DFT results

With r2SCAN, we obtain for the 151Eu Mössbauer spectrum of EuAl<sub>3</sub>CmO<sub>7</sub> in Cmm2 a Eu Mössbauer shift δ (w.r.t. EuF<sub>3</sub>) of -13.3 mm/s, a Eu Mössbauer quadrupole coupling constant e²qQ of -20.30 mm/s, a V<sub>zz</sub> at the Eu nucleus of -16.2 ×10²¹ V/m² and an electric field gradient asymmetry η at the europium nucleus of 0.23.